Computed values

We ran BLYP on a neutral H interstitial in VPt14Ni [P4/mmm] (32-atom cell) and found that its D(E) averaged from about 0.4 eV below to about 0.4 eV above EF is 1.263 states/eV per atom, its spin polarization P close to the Fermi level is -3.04 %, its net spin magnetic moment per cell is 2.297 μB and its largest local spin magnetic moment μ_spin is 0.514 μB.
When Ti substituting for Al (next to 1 As and 3 Sb) in Al4PAsSb2 [P3m1] (1 in 36) is calculated with r2SCAN+D3(BJ)-ATM (remark: doubtful: the run may have ended in a false, metastable or unconverged electronic or spin state), the substitutional energy is 1.05 eV.